Simulation summary

DFT (r2SCAN) predicts that a B dopant on a Cu site in chalcopyrite copper aluminium diselenide (on 1 of 8 sublattice sites) has a lattice constant a of 5.629 Å, a lattice constant c of 10.80 Å, a mean distance from the doped site to its 4 nearest neighbours of 2.188 Å and a change in volume per atom of -1.023 %.
DFT (r2SCAN) predicts that CaPt3PdB (P6/mmm, no. 191) has a lattice constant a of 5.444 Å and a lattice constant c of 7.570 Å.